Calculated properties

[PET-OMat-S (machine-learned potential)] BeZn4Se5 (space group I-4m2): elastic constant C44 = 39.85 GPa, Hill-averaged Poisson ratio = 0.281, polycrystalline longitudinal elastic wave velocity vl = 4.479 km/s, transverse elastic wave velocity in the polycrystal = 2.472 km/s, Debye temperature ΘD from the average sound velocity = 291.4 K
[SevenNet-0 (machine-learned potential)] Na8HfO6 (space group R-3): elastic constant C44 = 42.06 GPa, highest Gamma-point phonon wavenumber of the calculated cell = 561.1 cm^-1, Hill-averaged Poisson ratio = 0.306, polycrystalline longitudinal elastic wave velocity vl = 5.028 km/s, transverse elastic wave velocity in the polycrystal = 2.657 km/s, Debye temperature ΘD from the average sound velocity = 374.7 K
[PET-OMat-S+D3(BJ) (machine-learned potential)] Hg1 Pb1 Te2 (space group R3m, rhombohedral): elastic constant C44 = 4.94 GPa, Hill-averaged Poisson ratio = 0.337
[MACE-MPA-0 (machine-learned potential)] Ru1 Ta2 W1 (space group P4/mmm, tetragonal): elastic constant C44 = 104.4 GPa, Hill-averaged Poisson ratio = 0.321, polycrystalline longitudinal elastic wave velocity vl = 5.211 km/s, transverse elastic wave velocity in the polycrystal = 2.677 km/s, Debye temperature ΘD from the average sound velocity = 350.3 K
[PET-MAD-S 1.6 (machine-learned potential)] Br1 Cl1 Tl2 (space group R-3m, rhombohedral): elastic constant C44 = 12.67 GPa, Hill-averaged Poisson ratio = 0.372, polycrystalline longitudinal elastic wave velocity vl = 2.086 km/s, transverse elastic wave velocity in the polycrystal = 0.942 km/s, Debye temperature ΘD from the average sound velocity = 96.51 K
[GGA-PBE] Mg1 O6 Si2 Zn1 (space group R3, rhombohedral): elastic constant C44 = 57.92 GPa, Hill-averaged Poisson ratio = 0.281, polycrystalline longitudinal elastic wave velocity vl = 8.424 km/s, transverse elastic wave velocity in the polycrystal = 4.651 km/s, Debye temperature ΘD from the average sound velocity = 736.5 K
[PET-OMAD-S (machine-learned potential)] C1 Ga2 S1 (space group R3m, rhombohedral): elastic constant C44 = 39.83 GPa, Hill-averaged Poisson ratio = 0.241, polycrystalline longitudinal elastic wave velocity vl = 5.888 km/s, transverse elastic wave velocity in the polycrystal = 3.440 km/s, Debye temperature ΘD from the average sound velocity = 452.8 K
[PET-OMAD-S (machine-learned potential)] Al5 Ga2 (space group R-3m, rhombohedral): elastic constant C44 = 20.31 GPa
[PET-MAD-S 1.6 (machine-learned potential)] PbCdSSe (space group P3m1): elastic constant C44 = 21.05 GPa, Hill-averaged Poisson ratio = 0.337, polycrystalline longitudinal elastic wave velocity vl = 3.525 km/s, transverse elastic wave velocity in the polycrystal = 1.747 km/s, Debye temperature ΘD from the average sound velocity = 199.9 K
[PET-OMat-S (machine-learned potential)] W6Cr7 (space group R-3m): elastic constant C44 = 57.39 GPa, Hill-averaged Poisson ratio = 0.368, polycrystalline longitudinal elastic wave velocity vl = 5.007 km/s, transverse elastic wave velocity in the polycrystal = 2.291 km/s, Debye temperature ΘD from the average sound velocity = 320.6 K
[SevenNet-l3i5 (machine-learned potential)] ZnSiN2 (space group R3m): elastic constant C44 = 69.44 GPa
[PBE+D3(BJ)] HfZr3Se8 (space group P-3m1): elastic constant C44 = 15.03 GPa, formation energy referenced to the P-3m1 phases of HfSe2 and ZrSe2 = 0.592 meV per atom, Hill-averaged Poisson ratio = 0.198
[GGA-PBEsol] Cd2HgS3 (space group P3m1): elastic constant C44 = 14.76 GPa, Hill-averaged Poisson ratio = 0.372, polycrystalline longitudinal elastic wave velocity vl = 3.804 km/s, transverse elastic wave velocity in the polycrystal = 1.715 km/s, Debye temperature ΘD from the average sound velocity = 197.2 K
[SevenNet-0 (machine-learned potential)] C7 Nb1 Ta6 (space group R-3m, rhombohedral): elastic constant C44 = 176.2 GPa, Hill-averaged Poisson ratio = 0.319
[SevenNet-0 (machine-learned potential)] C1 Hf2 N2 Ti1 (space group P3m1, trigonal): elastic constant C44 = 138.5 GPa, Hill-averaged Poisson ratio = 0.296, polycrystalline longitudinal elastic wave velocity vl = 6.084 km/s, transverse elastic wave velocity in the polycrystal = 3.275 km/s, Debye temperature ΘD from the average sound velocity = 485.7 K
[MACE-MPA-0 (machine-learned potential)] ScInGaN3 (space group P3m1): elastic constant C44 = 74.72 GPa